With r²SCAN, we obtain for GaAs [F-43m] (in compression along [110], other stresses relaxed) a transverse strain ε_⊥ orthogonal to [001] and the load under an applied compressive strain of 12% of 0.4 % and a transverse strain ε_⊥ orthogonal to [001] and the load under an applied compressive strain of 14% of 0.7 %.

With transition-state theory on ωB97M(2)//PBE0-D3(BJ), we obtain for the gas-phase reaction LiCp + H2O → Li(OH) + CpH (remark: not checked against measurements; the saddle lies below the separated products; the barrier from the reactants' complex may be much higher) a log10(k′/s⁻¹), with k′ the pseudo-first-order rate constant at 100 Pa co-reactant and 200 °C of -1.2, a log10(k′/s⁻¹), with k′ the pseudo-first-order rate constant at 100 Pa co-reactant and 300 °C of 0.1 and a log10(k′/s⁻¹), with k′ the pseudo-first-order rate constant at 100 Pa co-reactant and 400 °C of 0.7.

With r²SCAN, we obtain for an O atom (of a hydroxyl; neighbours Zn at 2.07 Å (which has 4 O), Zn at 2.08 Å (4 O), In at 2.30 Å (5 O); H at 0.973 Å; 0.97 Å from the defect) at an O vacancy holding two H (charge +2; as one H on metal and a hydroxyl; the missing O was bonded to 3 In; nearest metals In at 2.1 Å, In at 2.2 Å, In at 2.9 Å, Zn at 3.5 Å and In at 3.6 Å) in a-InZnO (In:Zn = 1:5) (remark: such values missed their lab check; a learned potential made the glass) a ¹⁷O QCC (C_Q) of -5.37 MHz and an electric field gradient asymmetry parameter of 0.37.

With HISS, we obtain for O interstitial in amorphous In-Ga-Zn-O (In:Ga:Zn = 1:2:1) (site relaxing to an O–O peroxide dimer in the 0 charge state, with neighbors Ga at 1.87 Å and Zn at 2.22 Å on one end, Zn at 1.96 Å and In at 2.15 Å on the other) (remark: a learned potential made the glass; not checked against measurements, and a related check on crystals missed; a single hole may be bound too weakly; one site in one model) a charge-state transition level (-1/0) under the CBM of 0.54 eV, a charge-state transition level (-2/-1) under the CBM of 2.30 eV, a charge-state transition level (-1/0) referenced to the VBM of 3.23 eV and a charge-state transition level (-2/-1) referenced to the VBM of 1.47 eV.

Calculations on AuIn2 [Fm-3m] with RPBE + Boltzmann transport (remark: the same calculation in r2SCAN missed its lab check) yield a resistivity due to electron-phonon scattering at 295 K of 9.77 μΩ-cm, a resistivity due to electron-phonon scattering at 373 K of 12.4 μΩ-cm and a resistivity due to electron-phonon scattering at 673 K of 22.5 μΩ-cm.

Calculations on tetragonal (P42/nmc) ZrO2 doped with 9.38 at.% Si (cation basis) (cell and ions relaxed to zero stress, single Zr29Si3O64 SQS cell) with r²SCAN (remark: not checked against measurements) yield a shortest edge length of the pseudo-cubic unit cell of 5.053 angstrom, a b_pc (a_pc ≤ b_pc ≤ c_pc) of 5.058 angstrom and a pseudocubic long-axis length of 5.265 angstrom.

Calculations on CH3NH2 on the mixed aluminum/rhodium-terminated RhAl (110) surface with RPBE//rev-vdW-DF2 (remark: the same calculation in rev-vdW-DF2 missed its lab check on binding energies) yield a harmonic Gibbs free energy of adsorption at 10 Pa and 200 °C of 0.76 eV, a harmonic Gibbs free energy of adsorption at 10 Pa and 300 °C of 1.00 eV and a harmonic Gibbs free energy of adsorption at 10 Pa and 400 °C of 1.24 eV.

With PBEsol, we obtain for a 5-atom Rh cluster on bare AlN(10-10) (lowest form found, unreacted with the surface) (remark: the same calculation in r2SCAN+rVV10 missed its lab check; a larger cell may hold a lower, longer shape) an energy gain per atom on clustering of isolated adatoms (positive if clustering is favourable) of 0.94 eV, a binding energy of one atom to the rest of the adsorbed cluster, relative to an isolated adatom (positive if bound) of 1.54 eV, an energy per atom relative to the bulk metal of 1.65 eV, an E_b = (E_slab + n E_atom − E_cluster/slab)/n of 5.02 eV and an energy cost of dividing into two surface-bound clusters with 3 and 2 atoms of 1.36 eV.

With r²SCAN, we obtain for heavily arsenic-doped 3C-SiC (F-43m, doping concentration 1.8×10²¹ cm⁻³, 3.7% C-site substitution) (periodic charge-neutral doping, pristine r2SCAN lattice constants, SOC not included) (remark: the same calculation in HSE06 missed its lab check) a Fermi level relative to the valence band maximum of 2.137 eV, an electron conductivity effective mass of 0.381 mₑ and a ħω_p of 2.55 eV.

With PBEsol on r2SCAN geometries, we obtain for a Ni-for-Al substitution (NiAl) in ruthenium aluminide (RuAl) [Pm-3m, No. 221] (remark: not checked against measurements) a heat of solution of nickel (references: bulk Ni and bulk Al) of 1.85 eV.

Calculations on the reaction HfCpCl3 → Hf(C5H5)Cl2* + Cl* (HfCpCl3 = trichloro(cyclopentadienyl)hafnium) on hydroxylated ZrO2(-111) in the monoclinic phase, with 4.5 bridging OH/nm² (1.33 nm² of surface per supercell) with ωB97M-V//r2SCAN+rVV10 (remark: r2SCAN+rVV10 missed its lab check on barriers; includes a rearrangement of the surface) yield a surface reaction barrier starting from the adsorbed state of 0.81 eV.

Calculations on the reaction 7/6 [Al(N(CH3)2)3]2(g) + TiBr4(g) → TiAl(s) + 4/3 AlBr3(g) + 7/2 HN(CH3)2(g) + 7/2 CH3NCH2(g) with ωB97M-V with measured sublimation enthalpies and rev-vdW-DF2's formation energy of the solid (remark: this method missed its lab check) yield a heat of reaction at 298 K (ΔH) of 7.24 eV.

Calculations on a Nb-for-Si substitution (NbSi) in alpha-quartz silica with r²SCAN yield a nearest-neighbor Nb-O distance (charge state +1) of 1.84 angstrom, a displacement of Nb from the lattice site in charge state +1 of 0.11 angstrom, a nearest-neighbor Nb-O distance (charge state 0) of 1.90 angstrom, a displacement of Nb from the lattice site in charge state 0 of 0.11 angstrom, a nearest-neighbor Nb-O distance (charge state -1) of 1.81 angstrom and a displacement of Nb from the lattice site in charge state -1 of 0.55 angstrom.

With HSE06, we obtain for the Co interstitial (Co(i)) in 4H-silicon carbide (4H polytype, charge 0, spin 1/2, about Cs symmetry, nucleus: Co with 4 C at 1.94 to 2.03 Å and 6 Si at 2.20 to 2.32 Å, part of the defect and with the most spin) (remark: not checked against measurements; this charge is never the stable one) a C_Q(⁵⁹Co) of 120 MHz and an asymmetry parameter η of 0.79.

With binary-encounter-Bethe (BEB) theory on Hartree-Fock orbitals with an ωB97M-V threshold, we obtain for gaseous PO(OMe)2 (name: dimethoxooxophosphorus) (remark: not checked against measurements) a Maxwellian-averaged ionization rate coefficient at an electron temperature of 2 eV of 1.6e-16 m³/s, a Maxwellian-averaged ionization rate coefficient at an electron temperature of 3 eV of 1.4e-15 m³/s, a Maxwellian-averaged ionization rate coefficient at an electron temperature of 5 eV of 1e-14 m³/s and a Maxwellian-averaged ionization rate coefficient at an electron temperature of 10 eV of 6.5e-14 m³/s.

With ωB97M-V/SMD//B3LYP-D4, we obtain for Ge-H scission by F⁻(aq) (SiGe model cluster: Ge(SiH3)3-H) (adduct-free direct pathway, 1 M etchant, 3 added explicit waters) (remark: this method missed its lab check) a ΔG of the reactant complex vs. separated reactants (25 °C) of 37.1 kJ mol⁻¹, a Gibbs energy of the first transition state relative to the separated reactants (Ge-F forms, Ge-O forms and Ge-H breaks, 25 °C) of 181.2 kJ/mol, a ΔG(separated reactants → intermediate) at 25 °C, with the bond cleaved and a new substituent on the central atom of 180.1 kJ mol⁻¹, a Gibbs energy ΔG of transition state 2 (transfer of hydrogen) relative to the infinitely separated reactants at 25 °C of 182.0 kJ mol⁻¹ and a free energy of the product complex with respect to the isolated reactants at 25 °C of 58.2 kJ mol⁻¹.

With HSE06 on r2SCAN+rVV10 geometries, we obtain for Pca2_1 ZrO2:(Gd,Sc) with 3.12% Gd and 3.12% Sc on the cation sublattice and 1.56% charge-compensating V_O on the O sublattice (stress-free, one Zr30GdScO63 SQS, most favourable unconstrained ferroelectric reversal path identified in a cell of 32 f.u.) (remark: not checked against measurements) an energy barrier for polarization reversal of 27.9 meV per formula unit.

Calculations on CF4 adsorbed on hydroxylated anatase TiO2(001), with 4.7 terminal OH per nm² (coverage 0.78 per nm², intact) with ωB97M-V//r2SCAN+rVV10 (remark: not checked against measurements; the real surface's reconstruction is left out) yield an E_ads (negative for stable adsorption) of -0.26 eV.

Calculations on the initial uptake of bis(ethylcyclopentadienyl)ruthenium after the inhibitor methanesulfonic acid (100 Pa; a layer with a one-molecule gap in each cell wherever it stays, which leaves SiOCH with none) on bare Cu(111) versus methylated amorphous SiO2 (a model of SiOCH), with 2.8 Si-CH3 and 1.4 OH per nm² (precursor at 10 Pa) with transition-state theory on optB88-vdW//r2SCAN+rVV10 (no better than guessing on published processes) (remark: r2SCAN+rVV10 missed its lab check on sticking probabilities; first steps on ideal surfaces, not a film's selectivity; one patch of a glass that a learned potential made; the slab may have a lower form; this approach missed its lab check on selectivity; uptake on Cu(111) is rough; uptake on SiOCH may be too high) yield a log10 of the ratio of the uptake rate on Cu(111) to that on SiOCH at 250 °C of 2.4.

With r2SCAN+rVV10, we obtain for Y-doped antipolar orthorhombic Pbca Hf0.5Zr0.5O2 with 6.25% Y on the cation sites and 1.56% charge-compensating O vacancies on the O sites (lattice-matched to the polar phase's (001) plane under -3% biaxial strain, own minimum-energy orientation, cation disorder from a single Hf15Zr15Y2O63 SQS) a Bader charge of Y (average) of 2.23 e, a Bader charge of Hf (average) of 2.72 e, a Bader charge of Zr (average) of 2.68 e and a Bader charge of O (average) of -1.36 e.

With r²SCAN, we obtain for iron-doped HfO2, monoclinic P21/c polymorph, 12.5% cation-site substitution, 3.12% of O sites vacant as compensation (cell and ions relaxed to zero stress, single Hf28Fe4O62 SQS cell) (remark: not checked against measurements) a direction-averaged optical permittivity of 4.70.

With RPBE on rescaled rev-vdW-DF2 geometries, we obtain for one S atom filling a monovacancy 2.2 Å beneath the Ta(110) surface (remark: the same calculation in rev-vdW-DF2 missed its lab check on pure metals) a S_Ta defect formation energy with chemical potentials from gas-phase H2S minus H2 for S and the elemental solid for Ta of 0.55 eV and a segregation energy E_seg with respect to the same type of site at a depth of 4.6 Å (negative if this site is favoured) of -0.13 eV.

Calculations on H2O adsorbed on a full inhibitor layer of acetic acid (bound by AcOH + OH* → C2H3O2* + H2O; 3.9 per nm²) on a-Ta2O5 (4.7 OH/nm²) (10 Pa gas pressure, 1.27 nm² cell) with transition-state theory on rev-vdW-DF2//r2SCAN+rVV10 (remark: r2SCAN+rVV10 missed its lab check on layers' densities and losses; includes a rearrangement of the surface; one patch of a glass that a learned potential made; the reference surface relaxed to a lower form; the slab has a lower form) yield a common logarithm of the fraction of sites occupied by the intact molecule at equilibrium at 250 °C, disregarding reactions of -3.5.

With PBEsol, we obtain for the C interstitial (C(i)) in platinum dialuminide (PtAl2) [Fm-3m, No. 225] (remark: not checked against measurements; a host atom left its site as it relaxed) a relative formation energy of C (most stable site = 0) under extreme Pt-rich conditions, at which a native defect forms at no energy cost of 0.65 eV, a relative formation energy of C (most stable site = 0) under extreme Al-rich conditions, at which a native defect forms at no energy cost of 1.84 eV and a formation energy relative to the most stable C site, at the midpoint of the chemical potential range of 1.25 eV.

Calculations on a surface Ga atom (bonded to 3 N, and to O of the adsorbate; level with the adsorbate-free surface's top heavy atom) beside the adsorbed product of the step MoO2Cl2 → MoO2Cl* + Cl* on bare GaN(10-10) (coverage 1.01 per nm²) with r2SCAN on r2SCAN+rVV10 geometries (remark: the product may have lower forms) yield an initial-state Bader charge of Ga (no core hole) of 1.66 e and a q_Bader(Ga) with the core hole (hole charge included) of 1.99 e.

With PBE0-D3(BJ)//ωB97X-D3(BJ), we obtain for gaseous CoHF2 (name: difluorohydridocobalt) (remark: not checked against measurements; not a one-electron transition, so may not be a spectrum's first strong band) an anion vertical electron detachment energy (VEDE) of 3.74 eV.

With HSE06 on r2SCAN geometries, we obtain for an In atom (neighbours O at 2.09, 2.13, 2.19, 2.20, 2.23 and 2.29 Å; nearest metal Zn at 2.99 Å; 5.05 Å from the defect) at an O vacancy (charge +1; the missing O was bonded to 1 Ga and 2 Zn; nearest metals Ga at 1.9 Å, Zn at 2.1 Å, Zn at 2.5 Å, Zn at 3.2 Å and Ga at 3.3 Å) in amorphous mixed oxide of indium, gallium and zinc in the atomic proportions 1:1:2 (remark: not checked against measurements; a learned potential made the glass; this method's Ga and In couplings were 30 to 70% too small in two measured radicals; the isotropic part lacks core polarization; this form is never the stable one in HSE06) a ¹¹⁵In hyperfine tensor average (A_xx + A_yy + A_zz)/3 of 72.7 MHz, an A_min(¹¹⁵In) (hyperfine principal value of smallest magnitude) of 69.4 MHz, an intermediate-magnitude principal value of the ¹¹⁵In hyperfine tensor of 69.7 MHz and a ¹¹⁵In HFCC (largest-magnitude principal component) of 78.8 MHz.

Calculations on a short-circuited Mo(110)/Hf0.5Zr0.5O2(001)/Mo(110) capacitor with a polar Pca2_1 film (8 cation planes thick, ordered alloy, bcc Mo strained to fit the film, abrupt single-domain model, polarization counted from cubic fluorite, with 1/2 N added for each outermost cation at its top interface, at the top electrode) with TASK on r2SCAN+rVV10 geometries (remark: the same calculation in r2SCAN+rVV10 missed its lab check; includes any change in the interface's bonding) yield a change in electron Schottky barrier height on polarization reversal (P away from minus toward the electrode) of -0.08 eV.

Calculations on the Fe + La system (two neutral atoms in free space) (lowest-energy spin-unrestricted solution found) with scalar-relativistic r2SCAN (remark: spin-contaminated, so the true ground state's may differ) yield a net unpaired electron count at an internuclear distance of 2 Å of 1.

Calculations on NbNiAs [Pnma, No. 62] (relaxed using the r2SCAN functional, b the shortest axis and c the longest) with PBEsol yield a ballistic conductance per unit area across the (001) plane of 0.167 ×10¹⁵ S/m², a ballistic conductance per unit area across the (100) plane of 0.157 ×10¹⁵ S/m², a ballistic conductance per unit area across the (010) plane of 0.153 ×10¹⁵ S/m², a ballistic conductance per unit area across the (110) plane of 0.156 ×10¹⁵ S/m², a ballistic conductance per unit area across the (101) plane of 0.170 ×10¹⁵ S/m² and a ballistic conductance per unit area across the (011) plane of 0.156 ×10¹⁵ S/m².

Calculations on the reaction Zr* + 4 F* + 3 C2H6(g) → Zr vacancy + ZrF(C2H5)3(g) + 3 HF(g) at a top Zr atom (originally bonded to 6 F) on (100) surface of β-ZrF4 (periodic surface cell, 1.54 nm² in area) with HSE06-D3(BJ)//r2SCAN+rVV10 (remark: r2SCAN+rVV10 missed its lab check on which materials etch) yield an overall energy of reaction per atom etched of 10.38 eV.

With r²SCAN, we obtain for the H interstitial (H(i)) in wurtzite zinc oxide (q = +1) (remark: such values missed their lab check, which had only other elements) an initial-state Zn 2p core-level binding energy shift relative to the pristine crystal for an atom 2.1 Å from the defect center of 1.36 eV, an initial-state contribution to the Zn 2p XPS binding-energy shift from the pristine crystal, averaged over 3 atoms 2.5 Å from the defect centre of 0.60 eV, an initial-state Zn 2p core-level binding energy shift relative to the pristine crystal for an atom 3.4 Å from the defect center of 0.34 eV and an initial-state contribution to the Zn 2p XPS binding-energy shift from the pristine crystal, averaged over 3 atoms 4.4 Å from the defect centre of 0.62 eV.